| crystal | theory | remark | standard deviation over sites of the lowest single-hop barrier (charge 0, the O-O bond passes to another pair of O) [eV] |
|---|---|---|---|
| O interstitial in an amorphous Ga-Zn mixed oxide (Ga:Zn = 5:1 by moles of metal) | r2SCAN | a learned potential made the glass; not checked against measurements; it may sooner change its charge at most sites; a lower hop is often missed | 0.21 |